{"formula": "Al4Mn5Ta", "sg": "No. 123", "xc": "MACE-MPA-0 (machine-learned potential)", "remark": "without LO-TO splitting", "ω_max(Γ) [1/cm]": 286}
{"formula": "NbCa2N3", "sg": "No. 15", "xc": "GGA-PBEsol", "remark": "without LO-TO splitting", "ω_max(Γ) [1/cm]": 749}
{"formula": "Mg2Ca6N", "sg": "No. 225", "xc": "GGA-PBEsol", "remark": "without LO-TO splitting", "ω_max(Γ) [1/cm]": 320}
{"formula": "Co2Fe3", "sg": "No. 139", "xc": "MACE-MPA-0 (machine-learned potential)", "remark": "without LO-TO splitting", "ω_max(Γ) [1/cm]": 256}